DFT results

Formula & Space group & System & experimental value & Theory & Remark & Result \\
\hline
trigonal Rh$_{24}$SiB$_{23}$ & P-3m1 & - & - & r2SCAN & - & calculated density 9.26 g/cm³; decomposition energy ΔE$_d$ (compound minus competing phases) 27 meV/atom; atomization energy per atom 6.21 eV per atom; DOS at E$_F$ 0.14 per eV per atom \\
InNbF8 & P21212 & - & - & r²SCAN+rVV10 & - & cell volume per atom 13.7 Å³/atom \\
trigonal ScB$_3$S$_6$ & P-31c & - & - & r²SCAN+rVV10 & - & enthalpy of formation -0.83 eV per atom \\
rock-salt PbSe & Fm-3m & - & smallest direct gap 0.29 eV (rocksalt, 300 K, direct) & r²SCAN+rVV10 & - & theoretical lowest direct bandgap 0.56 eV \\
Tl4SnS3 & Cc & - & - & r²SCAN+rVV10 & - & net magnetization 0.00 μB/atom \\
tetragonal CoHfS$_3$ & P4/mmm & - & - & r²SCAN+rVV10 & - & net magnetization 0.00 μB/atom \\
(331)-oriented cubic Ca$_2$CrH$_6$ surface & Fm-3m & - & - & r2SCAN & - & work function Φ 2.22 eV \\
CdFe2Te4 & I-4 & - & - & r2SCAN & - & G 12 GPa; E 30 GPa \\
K5Ag4TbCu4F32 & P4 & start: r²SCAN & - & derived from DFT (r²SCAN) & 4f levels left out & r²SCAN bandgap before the G₀W₀ correction 1.84 eV \\
cubic BaIrP & P2$_1$3 & - & - & r2SCAN & - & theoretical bandgap 0.00 eV \\
rhombohedral Ta$_6$Co$_6$Si & R-3m & double counting: fixed, bands: r2scan, kelvin: 600 & - & r²SCAN+DMFT at 600 K with a fixed double counting & - & spectral weight on magnetic ions normalised to the total at the poorer edge of the DMFT energy gap, assigned 0 if there is no gap or a broad band sets it 0.00 % \\
(112)-oriented orthorhombic HfFeP surface & Pnma & - & - & r2SCAN & - & surface energy γ 1.82 J/m2 \\
tetragonal Ti$_6$Sn$_2$O & I4/mmm & - & - & r²SCAN+DMFT at 600 K with a fixed double counting & - & spectral weight on magnetic ions normalised to the total at the poorer edge of the DMFT energy gap, assigned 0 if there is no gap or a broad band sets it 0.00 % \\
FeNiAs & P4/nmm & (001) surface & - & PBEsol & - & work function Φ 4.49 eV \\
triclinic Fe$_3$SiO$_6$F & P1 & - & - & r²SCAN+U & - & enthalpy of formation -2.06 eV per atom \\
rhombohedral Li$_2$HgO$_2$ & R-3m & - & - & r2SCAN & - & bulk modulus 64 GPa \\
triclinic CuHfO$_3$ & P-1 & - & - & r2SCAN & - & theoretical bandgap 0.70 eV \\
orthorhombic Ca$_2$PbSnPo$_3$Te & Pmmm & - & - & r²SCAN with spin-orbit coupling & - & E$_{inv}$ (r2SCAN, negative for inverted bands) -0.50 eV \\
VO2F & P1 & - & - & r2SCAN & - & enthalpy of formation -2.64 eV per atom \\
MnAl4O8 & P21/c & - & - & HSE06 & - & enthalpy of formation -2.77 eV per atom \\
CsAg(NO3)F & P-6m2 & - & - & r2SCAN & - & G 6 GPa; E 18 GPa \\
rhombohedral Cu$_4$TaO$_4$ & R-3m & - & - & r2SCAN & - & calculated density 8.10 g/cm³; decomposition energy ΔE$_d$ (compound minus competing phases) 314 meV/atom; atomization energy per atom 5.02 eV per atom; DOS at E$_F$ 0.33 per eV per atom \\
orthorhombic RbFeO$_2$ & Pna2$_1$ & element: Fe & - & r²SCAN, calibrated & - & ⁵⁷Fe isomer shift 0.30 mm/s \\
tetragonal MgCr$_2$As$_2$ & P4$_2$/nmc & - & - & r²SCAN+rVV10 & - & net magnetization 0.00 μB/atom \\